r2SCAN run on cobalt disilicide (CoSi2) (Fm-3m), unsupported (111) film with a thickness of 3.99 nm, made, 39-atomic-layer slab, both surfaces Si-terminated, unrelaxed spacing of 0.77 Å to the subsurface Co layer, T = 300 K, transport along [1-21] (remark: not checked against measurements) finished: ballistic conductance per unit width G/W = 38.8 G₀/nm, G_ballistic/A = 0.754 ×10¹⁵ S/m², ballistic conductance per unit area normalised by its bulk value = 0.929, electrical conductivity normalized to the bulk value for the same constant relaxation time = 0.782
LAK + Landauer transport run on asymmetric 45.0° grain boundary (4 -4 1)/(-1 -14 10) (Σ99) in CsCl-type NiAl (remark: the same calculation in r2SCAN missed its lab check on pure metals' clean boundaries; a form of nearly equal energy has another resistance) finished: Sharvin-corrected specific resistance = 0.815 fΩ m², average probability that an electron coming from the (4 -4 1) grain is reflected = 46.1 %, average probability that an electron coming from the (-1 -14 10) grain is reflected = 45.4 %, areal Landauer conductance = 0.5612 ×10¹⁵ S/m²
LAK + Boltzmann transport with a constant mean free path run on ZrGeTe (P4/nmm), crystal structure from r2SCAN (remark: the same calculation in r2SCAN missed its lab check; so anisotropic that a polycrystal's value can lie far from the mean) finished: 295 K Hall concentration (unsigned, from the mean Hall coefficient) = 0.497 ×10²² cm⁻³, ratio of Hall mobility to mean free path (in nm) at 295 K = 4.00 cm²/(V s)
r2SCAN run on ZrIr (Cmcm) (remark: not checked against measurements) finished: ballistic conductance per unit area across the (111) plane = 0.548 ×10¹⁵ S/m², ballistic conductance per area, mean over all planes = 0.434 ×10¹⁵ S/m²